wolframite-type manganese molybdate(110) surface, terminated by 2 O over MnMo, from the bulk band edges | r2SCAN+U | conduction band minimum below the vacuum level 5.12 eV